formula; symmetry; functional; K_0 [GPa]
lithium calcium nickel nitride (LiCa₂NiN₂); Pmmm, No. 47; DFT-r2SCAN; 88
LaBi₃Ge₃Se₃S₉; Cc, No. 9; DFT-r2SCAN; 31
Li5Mg5Ga2; C2/m; DFT-r2SCAN; 33
CdGa3SnP5; P1; r2SCAN+rVV10; 80